Computed values

PBEsol+SOC run on Ni₆ZnGa₈ intermetallic [R3̄, No. 148] finished: electronic density of states near the Fermi level (within about 0.4 eV) = 0.317 states/eV per atom
AM05 run on MgZnGa₆ intermetallic [P4/mmm, No. 123] finished: electronic density of states near the Fermi level (within about 0.4 eV) = 0.366 states/eV per atom
HSE12s run on CoCu3Ni [Cm] (remark: doubtful: it relaxed to a cell whose proportions differ from the given one's by over 8%) finished: electronic density of states near the Fermi level (within about 0.4 eV) = 0.262 states/eV per atom, spin polarization near the Fermi level = -11.57 %, largest local magnetic moment (spin contribution) = 2.054 Bohr magnetons, excess enthalpy over a mechanical mixture of I4/m Co₄Ni and I4/m Cu₄Ni = -130.4 meV per atom
r2SCAN meta-GGA run on CuAu-I-type PtMn, Mg_Mn, 1 in 16 finished: electronic density of states near the Fermi level (within about 0.4 eV) = 0.333 states/eV per atom, spin polarization near the Fermi level = -0.42 %, M_tot per cell = 4.608 Bohr magnetons, largest local magnetic moment (spin contribution) = 4.143 Bohr magnetons
r2SCAN meta-GGA run on Ba2GaBi5 [I4mm], Sn substituting for Bi (12-fold site), 1 in 20 (remark: doubtful) finished: electronic density of states near the Fermi level (within about 0.4 eV) = 0.439 states/eV per atom
HSE06 hybrid DFT run on Zr4FeNiAs2 [Pm] finished: electronic density of states near the Fermi level (within about 0.4 eV) = 0.557 states/eV per atom
r2SCAN+SOC run on YPt₂Zn intermetallic [P4/mmm, No. 123] finished: electronic density of states near the Fermi level (within about 0.4 eV) = 0.240 states/eV per atom
DFT (PBEsol) run on CaYPd₄Al₂ intermetallic [P6̄m2, No. 187], Ta_Y, 1 in 4 finished: electronic density of states near the Fermi level (within about 0.4 eV) = 0.527 states/eV per atom